Computed values

yttrium scandium aluminum sulfide Y2ScAlS6 (R3)
functional: DFT-r2SCAN
single-crystal elastic constant C15: -4.8 GPa